Computed values

crystal; space group; case; method; remark; result
tetragonal (P42/nmc) ZrO2 with Si on 6.25% of the cation sites, the dopants occupying adjacent cation planes in turn, normal to the c axis of the polar phase; -; Zr30Si2O64 supercell, cell shape and volume relaxed to zero stress; DFT (PBEsol); not checked against measurements; "shortest edge of the pseudocubic cell 5.047 Å; middle edge of the pseudocubic cell 5.062 Å; longest edge of the pseudocubic cell 5.159 Å"
fluorinated monoclinic HfO2(001), with 7.6 bridging F per nm²; -; recoil ejection of O from the surface, individual trajectory of oxygen recoiling perpendicularly outward from 0.21 Å below the slab's highest atom, initial kinetic energy 10.74 eV, 2 O–Hf bonds to the surface, 0 K, 1.06 nm² cell; r²SCAN molecular dynamics; -; "magnetic moment within the O's atomic spheres (at 4.87 fs) 0.00 μB; magnetic moment within the O's atomic spheres (at 10.62 fs) 0.00 μB; magnetic moment within the O's atomic spheres (at 16.82 fs) 0.64 μB; magnetic moment within the O's atomic spheres (at 26.09 fs) 1.08 μB; magnetic moment within the O's atomic spheres (at 37.24 fs) 1.20 μB; magnetic moment within the O's atomic spheres (at 50.46 fs) 1.30 μB"
single Ru adatom at a B step (with a triangular microfacet) of Ru(0001), with Ti in every third edge site; -; -; r²SCAN+rVV10; "this method missed its lab check on barriers; the adatom is metastable, as it's lower once it enters or rearranges the surface; the program warned about an electronic state; functionals disagree on its spin; the slab's magnetism may be an artefact; the added element's arrangement is assumed"; "hopping barrier on the upper terrace 0.604 eV; hopping barrier along the step's foot 0.644 eV; barrier for descending the step by a hop, from its upper edge 0.977 eV; Ehrlich-Schwoebel barrier by a hop (descent saddle less terrace saddle) 0.348 eV; Ehrlich-Schwoebel barrier by exchange (descent saddle less terrace saddle) -0.386 eV"
fcc-Ir(111)/melt-quenched-Ta3SiN2/fcc-Ir(111) stack with a barrier of about 10 Å; -; mean of 3 small samples, listed from the bottom up, close-packed rows parallel, the two leads aligned; r2SCAN meta-GGA; "this method missed its lab check; a learned potential made the glass"; "rigid work of separation (at the weakest rigid cut) 3.87 J/m²; relaxed work of separation (at the weakest rigid cut) 3.64 J/m²"
B substituting for one W atom at a depth of 3.1 Å in Si-terminated tetragonal WSi2(112); -; structural relaxation displaces boron from the site; rev-vdW-DF2; "this method missed its lab check on pure metals; a host atom moved far off its site; metastable, as the impurity lies lower away from the site"; "substitution energy (B taken from gaseous BH3 minus 3/2 H2, W returned to solid W) 2.03 eV; segregation energy (from the like site 5.1 Å deep, negative if this site is favored) -1.31 eV"
hydrogen-terminated Ge(110) surface; -; "reaction SiH2Cl2(g) + H* → SiH2Cl* + HCl(g) (exchange with a surface group; the two bonds swap partners) at a surface Ge atom, slab model with a 1.36 nm² lateral cell"; ωB97M-V//r²SCAN+rVV10; not checked against measurements; "adsorption energy before reaction (negative if bound) -0.31 eV; reaction energy (from the separated reactants to the separated products) 0.55 eV; reaction energy (from the separated reactants to the adsorbed products, before desorption) 0.40 eV; desorption energy of the gaseous product 0.14 eV"
nitrided SiO2 layer on (11-20)-oriented 4H-SiC; -; "Si atom (bonded to 4 C at 1.88 to 1.90 Å; 6.8 Å into the 4H-SiC from the interface) in a stack"; HSE06 hybrid DFT; one small model of the interface; intrinsic-atomic-orbital (IAO) charge of Si (ground state) 1.05 e
gaseous MoF4Cl2; -; name: dichlorotetrafluoromolybdenum; ωB97M-V//ωB97X-D3(BJ); -; "Mo 4d share of the extra electron's orbital in the relaxed anion 60 %; Cl 3p share of the extra electron's orbital in the relaxed anion 19 %; F 2p share of the extra electron's orbital in the relaxed anion 16 %; share of the extra electron's orbital in the relaxed anion that lies outside the free atoms' occupied shells 5 %; root-mean-square radius of the extra electron's orbital in the relaxed anion 1.6 Å"
GaN; -; nearest-neighbor N_i–S_N pair, charge state 0, Cs symmetry; RPBE at r²SCAN's lattice; -; bond length N-S (at the defect) 1.657 Å
gaseous SnMe3(GeH3); -; name: (germyl)trimethyltin; B2GP-PLYP-D3(BJ)//ωB97X-D3(BJ); not checked against measurements; "vertical ionization energy 9.09 eV; adiabatic ionization energy 8.22 eV"
SiH4 on the bare AlN(10-10) surface; -; intact molecule, surface coverage 1.08 nm^-2; RPBE-D3//r²SCAN+rVV10; "not checked against measurements; at best metastable, as a reacted form is lower in r2SCAN+rVV10"; adsorption energy (negative if bound) -0.54 eV
N on O's site in amorphous Ga-Zn oxide (Ga:Zn = 1:5); -; mean over sites, Fermi level at the conduction band minimum, against ½N2 and ½O2; HSE06 hybrid DFT; "a learned potential made the glass; not checked against measurements, and a related check on crystals missed"; "formation energy (charge +1) 5.83 eV; formation energy (charge -1) 3.64 eV"
1T-HfSe2 monolayer, free-standing, with adjacent upper-face and lower-face Se vacancies at minimum separation and one Co atom; -; -; HSE06+rVV10 on r²SCAN+rVV10 geometries; "not checked against measurements; the empty opening is metastable; leaving the opening costs more"; barrier to pass through the sheet from where it lands 1.06 eV
Al2O3/Al0.25Ga0.75N(0001) interface with a nearby oxygen vacancy; -; 3.2 Å deep in a-Al2O3 on N-face Al0.25Ga0.75N (000-1), interface 2, 3 Al neighbours, Fermi level at the Al0.25Ga0.75N valence-band maximum, chemical potential from the O2 molecule; HSE06 hybrid DFT; "one site in one model; not checked against measurements"; "formation energy (charge +1) 3.02 eV; formation energy (charge 0) 6.44 eV"
V_O with added S near the a-Al2O3/a-InGaZnO4 interface; -; 0.4 Å from interface 2 on the amorphous Al2O3 side; HISS; "one site in one model; the glass itself may hold the carrier; includes a wider rearrangement of the stack; the same calculation in HSE06 missed its lab check"; transition level above valence band of amorphous InGaZnO4 (+2/0) 3.17 eV
gaseous Mo(NtBu)Me2; -; name: (tert-butylimido)dimethylmolybdenum; r²SCAN-D4//ωB97X-D3(BJ); not checked against measurements; "vertical ionization energy 7.49 eV; adiabatic ionization energy 6.14 eV; vertical electron affinity 0.55 eV"
monoclinic ZrO2; P21/c; W migration by the interstitial mechanism, path: the lowest for long-range travel along one line, charge +2; HSE06 hybrid DFT; "a rival form or path lies close; not checked against measurements"; "lowest principal value of the saddle's elastic dipole less the ground state's orientation average (positive if it expands the crystal) 0.6 eV; middle principal value of the saddle's elastic dipole less the ground state's orientation average (positive if it expands the crystal) 10.2 eV; highest principal value of the saddle's elastic dipole less the ground state's orientation average (positive if it expands the crystal) 16.9 eV"
interstitial O in amorphous In-Ga oxide (In:Ga = 1:5); -; at a site where it rests at charge 0 as a peroxide ion, with O bonded to Ga at 2.00 Å, Ga at 2.02 Å, and O bonded to Ga at 1.86 Å, In at 2.52 Å, Fermi level at the conduction band minimum, against ½O2; HSE06 hybrid DFT; "a learned potential made the glass; not checked against measurements, and a related check on crystals missed; a single hole may be bound too weakly; one site in one model"; formation energy (charge -1) 0.27 eV
twofold-coordinated O with a dangling bond (bonded to two Al) near the a-Al2O3/monolayer-MoS2 interface; -; 1.7 Å from interface 1 on the amorphous Al2O3 side; TASK; "one site in one model; one charge is only metastable; the glass itself may hold the carrier; the same calculation in HSE06 missed its lab check"; transition level above valence band of monolayer MoS2 (0/-1) -0.03 eV
gaseous MoCp2Me2; -; name: bis(cyclopentadienyl)dimethylmolybdenum; ωB97M-V//ωB97X-D3(BJ); not checked against measurements; "vertical ionization energy 6.07 eV; adiabatic ionization energy 5.84 eV; adiabatic electron affinity 0.15 eV"
Cl interstitial in amorphous InGaZnO4; -; site where the -1 charge state is a chloride anion, Cl coordinated to three Zn atoms at 2.48, 2.55 and 2.57 Å, E_F at the conduction band edge, with respect to 1/2 Cl2; DD-PBE0; "a learned potential made the glass; not checked against measurements; one site in one model"; formation energy (charge -1) -0.82 eV
amorphous In-Ga oxide (In:Ga = 3:1); -; "O atom (bonded to 3 In and 1 Ga; 3.01 Å from the defect) at interstitial H (charge +1; as a hydroxyl; nearest metals In at 2.5 Å, In at 2.7 Å, In at 2.7 Å, Ga at 2.8 Å and Ga at 2.9 Å)"; r2SCAN meta-GGA; "not checked against measurements; a learned potential made the glass; includes a lasting rearrangement of the glass; without the cell's charged background, about 0.2 eV higher per unit of positive charge; with the core hole its sign may differ"; "initial-state O 1s binding-energy shift (relative to its element's mean in the defect-free film) -0.32 eV; initial-state O 1s binding-energy shift (relative to the same atom without the defect) 0.16 eV"
antifluorite Ir2P; -; no grain boundaries, completely diffuse surface scattering, orientation average; PBEsol + a Boltzmann size-effect model; "not checked against measurements; its bulk resistivity comes from a calculation that missed its lab check; the lattice has imaginary phonons at 295 K in one or more functionals"; "thin-film resistivity at 295 K (5 nm thick) 12.3 μΩ cm; thin-film resistivity at 295 K (10 nm thick) 8.54 μΩ cm; thin-film resistivity at 295 K (20 nm thick) 6.40 μΩ cm; thin-film resistivity at 295 K (50 nm thick) 5.03 μΩ cm"
gaseous SiCl3(CH2CH2CH2); -; -; ωB97X-D3(BJ); -; dipole moment 1.95 D
three-coordinated Ge defect (2 × Ge, 1 × O neighbors) near the interface of Ge(001) with GeO2; -; 0.9 Å into the Ge from interface 1, total charge +1, reaction: Ge-H + H in a bond of the channel → bare Ge + H2; HISS; "one path at one site in one model; more than one step, with one saddle converged; not checked against measurements"; energy of the transition state relative to the neutral dangling bond alone, H2 in the gas and a hole at the valence edge of Ge 1.38 eV
bare TiN(100); -; "reaction [C4H9O3P]H* + MoF6 → [C4H9O3P]MoF5* + HF at a full inhibitor layer of butylphosphonic acid (bound by BuPO3H2 → PC4H10O3* + ½ H2; 5.6 per nm²), 1.78 nm² cell, gas at 10 Pa"; transition-state theory on optB88-vdW//r²SCAN+rVV10; "not checked against measurements; from a constrained structure, not a true saddle; its electronic state is in doubt; with estimated vibrations"; log10 of the reaction probability per collision (400 °C) -29.6
reaction Ti(CH3CH(CH3)O)(CH3C(CH3)O)* → Ti(CH3CH(CH3)O)* + CH3C(CH3)O* on Si-terminated C49-TiSi2(021) (axes a < c < b); -; -; optB88-vdW//rev-vdW-DF2; "the same calculation in rev-vdW-DF2 missed its lab check; the surface itself rearranges"; activation barrier from the adsorbed reactant 1.06 eV
Al(NMe2)3 adsorbed on bare Mo(110); -; intact molecule, surface coverage 0.89 nm^-2; r²SCAN+rVV10; some Bader basins are ill defined; net Bader charge on the adsorbate -0.30 e
OSG network (SiCOH) of composition Si27C18O45H54 with 1.5 silicon atoms per CH3 group; -; reaction Si-O + H2O → Si-OH + H-O of one molecule with one Si-O bond, for one 1.63 Å Si–O bond chosen for its low-energy transition state, attacked Si coordinated by 4 O, leaving O by 2 Si, Si–O–Si angle 126°; transition-state theory on r²SCAN+rVV10; "not checked against measurements; the glass is a bond-switching model; no tunnelling or back reaction"; "log10 of the prefactor in s⁻¹ (including the zero-point term, 25 °C) 13.1; log10 of the rate constant in s⁻¹ (once the molecule is beside the bond, 400 °C) 2.3; log10 of the rate per bond in s⁻¹ (in equilibrium with the gas at 1 bar, 400 °C) -1.2; log10 of the prefactor in s⁻¹ (including the zero-point term, 400 °C) 12.2; log10 of the rate constant in s⁻¹ (once the molecule is beside the bond, 900 °C) 6.2; log10 of the rate per bond in s⁻¹ (in equilibrium with the gas at 1 bar, 900 °C) 1.5"
ScSi; #63; V_Sc-V_Si divacancy; RPBE; the same calculation in r2SCAN missed its lab check on diffusion in compounds; effective formation energy (stoichiometric crystal at 300 °C) 3.11 eV
amorphous Ga-Zn oxide (Ga:Zn = 5:1); -; "Ga atom (bonded to 3 O and 1 H; to 4 O without the defect; 1.67 Å from the defect) at an O vacancy holding one H (charge +1; as H on metal; the missing O was bonded to 3 Ga; nearest metals Ga at 1.7 Å, Ga at 1.8 Å, Ga at 2.2 Å, Ga at 3.5 Å and Ga at 3.5 Å)"; r2SCAN meta-GGA; "such values missed their lab check; a learned potential made the glass"; "quadrupole coupling C_Q of ⁷¹Ga 27.1 MHz; field-gradient asymmetry η 0.60"
isolated neutral Be–Nb diatomic system; -; energies in the center-of-mass system, classical scattering by the repulsive branch of the lowest state identified; scalar-relativistic MP2; not checked against measurements; "momentum-transfer cross section (at 100 eV) 2.22 Å²; momentum-transfer cross section (at 300 eV) 1.20 Å²; momentum-transfer cross section (at 1000 eV) 0.529 Å²; momentum-transfer cross section (at 3000 eV) 0.212 Å²"